DFT (r2SCAN) gives MgWNi6 (P4/mmm, #123) a maximum ρλ over the transport axes of 46.1 ×10⁻¹⁶ Ω m².